First-principles data

r2SCAN with the RPA's correction predicts that LiPt2Be [Fm-3m, cubic] has a mean energy of a set of vacancies with the RPA's correction of 1.64 eV.